Computed values

PET-OMat-S (machine-learned potential) gives Ta2NbCN2 (P3m1) a heat of formation of -0.92 eV/atom.
r2SCAN predicts that In3PAs2 (Pm) has a heat of formation of -0.38 eV/atom.
rMS-RPBEl gives Pd3Sb2 (Ibam) (remark: doubtful: it includes the strain energy of another functional's geometry) a heat of formation of -0.49 eV/atom.
MACE-MPA-0 (machine-learned potential) gives ordered Sn1.5Si1.5N4 (Pm) a heat of formation of -0.38 eV/atom.
r2SCAN predicts that Ba3La6CoCu2 (P-31m) has a heat of formation of 0.07 eV/atom.
rev-vdW-DF2 gives ordered SrPb2O2Br1.5Cl0.5 (P1) a heat of formation of -1.80 eV/atom.
r2SCAN gives W2VSnS8 (Imm2) (remark: doubtful: it includes the strain energy of another functional's geometry) a heat of formation of -0.67 eV/atom.
HSE06 gives V4InGaC2 (P-6m2) (remark: doubtful: it includes the strain energy of another functional's geometry) a heat of formation of -0.54 eV/atom.
HSE06 predicts that Pb4Cd3SeTe6 (C2/m) (remark: doubtful: it includes the strain energy of another functional's geometry) has a heat of formation of -0.44 eV/atom.
HSE06 predicts that Tl2SeI4 (I4/mmm) has a heat of formation of -0.47 eV/atom.
r2SCAN+SOC gives Cs2TeCl4Br2 (I4/mmm) (remark: doubtful: it includes the strain energy of another functional's geometry) a heat of formation of -1.47 eV/atom.
PBEsol predicts that Po4S5O3 (P-43m) has a heat of formation of -0.04 eV/atom.
HSE06 predicts that LaRhGa4Ge2 (P4/mmm) has a heat of formation of -0.60 eV/atom.
PET-OMat-S (machine-learned potential) predicts that Sc3VRu4 (P4/mmm) has a heat of formation of -0.47 eV/atom.
BEEF-vdW gives Mn2Fe10Pt2CoNi (Imm2) (remark: doubtful: it includes the strain energy of another functional's geometry) a heat of formation of -0.04 eV/atom.
PBEsol predicts that VTaNbC3 (P3m1) has a heat of formation of -0.58 eV/atom.